MnC4N4H20Te2 (C2/c)
functional: r2SCAN+rVV10
crystallographic density Dx: 2.37 g/cm^3
signed distance to the hull of all other phases (positive above): 59 meV per atom
E_coh: 3.65 eV atom⁻¹

K3FeO4 (Pnma)
functional: r2SCAN+U
crystallographic density Dx: 2.93 g/cm^3
signed distance to the hull of all other phases (positive above): 3 meV per atom

RbLiCl₂ (Cmcm, no. 63)
functional: r2SCAN+rVV10
crystallographic density Dx: 2.60 g/cm^3
signed distance to the hull of all other phases (positive above): -2 meV per atom
E_coh: 3.48 eV atom⁻¹

Ca₅Cu₆O₁₂ (P2/c, no. 13)
functional: r2SCAN+U
crystallographic density Dx: 4.58 g/cm^3
signed distance to the hull of all other phases (positive above): 2 meV per atom

HfSiSe (P4/nmm)
functional: r²SCAN
crystallographic density Dx: 8.21 g/cm^3
signed distance to the hull of all other phases (positive above): -36 meV per atom
total DOS at the Fermi energy: 0.17 per eV per atom
experiment: density = 8.65 g/cm³ (tetragonal, X-ray density)

TlV₂Te₄ (C2/m, no. 12)
functional: r2SCAN+rVV10
crystallographic density Dx: 6.66 g/cm^3
signed distance to the hull of all other phases (positive above): 39 meV per atom
E_coh: 3.63 eV atom⁻¹
total DOS at the Fermi energy: 0.41 per eV per atom

TiCo₇ (Fm3̄m, no. 225)
functional: GGA-PBEsol
crystallographic density Dx: 8.86 g/cm^3
signed distance to the hull of all other phases (positive above): 59 meV per atom
total DOS at the Fermi energy: 1.28 per eV per atom

CuInSiTe₄ (I4̄, no. 82)
functional: r2SCAN+rVV10
crystallographic density Dx: 5.67 g/cm^3
signed distance to the hull of all other phases (positive above): 18 meV per atom
E_coh: 3.31 eV atom⁻¹

Y₂SiSe (I4₁/amd, no. 141)
functional: r2SCAN+rVV10
crystallographic density Dx: 4.84 g/cm^3
signed distance to the hull of all other phases (positive above): 17 meV per atom
E_coh: 5.60 eV atom⁻¹
total DOS at the Fermi energy: 0.14 per eV per atom

LiCaAlN₂ (P2₁/c, no. 14)
functional: r²SCAN
crystallographic density Dx: 2.98 g/cm^3
signed distance to the hull of all other phases (positive above): -23 meV per atom
E_coh: 4.59 eV atom⁻¹

V₄O₇F₅ (P1, no. 1)
functional: r2SCAN+U
crystallographic density Dx: 3.40 g/cm^3
signed distance to the hull of all other phases (positive above): 7 meV per atom

Bi₂SbTe₃ (P3̄m1, no. 164)
functional: r2SCAN+rVV10
crystallographic density Dx: 7.44 g/cm^3
signed distance to the hull of all other phases (positive above): 8 meV per atom
E_coh: 2.76 eV atom⁻¹
total DOS at the Fermi energy: 0.02 per eV per atom